Simulation summary

r2SCAN meta-GGA predicts that HfTi2N (Cmmm, no. 65) has a plasma energy of 3.6 eV, a root mean square Fermi speed of 0.44 ×10⁶ m/s, a coupling weighted logarithmic mean phonon energy of 26 meV, a coupling weighted root mean square phonon energy of 37 meV, a lambda times mean square phonon energy of 320 meV² and a phonon energy below which half of lambda lies of 28 meV.